Calculated properties

Mn2TiS4 (Cm)
functional: PET-OMat-S (machine-learned potential)
lowest optical-branch frequency at the BZ center (negative for an imaginary mode): 134.2 cm⁻¹

Pd-Ni-In-Sn compound PdNiInSn (P4mm, tetragonal), under uniaxial strain of -3.6% in the [001] direction, other dimensions fixed
functional: r2SCAN
D(E) averaged from about 0.2 eV below to about 0.2 eV above EF: 0.350 states/eV per atom
average Fermi velocity: 7.006 10⁵ m/s
strain energy Es: 17.42 meV/atom
tension-positive uniaxial stress: -9.418 GPa